Computed values

[DFT-HSE06] Tl₃ClBr₂ (010) surface (Immm), 13.0 Å thick: theoretical minimum direct band gap = 3.597 eV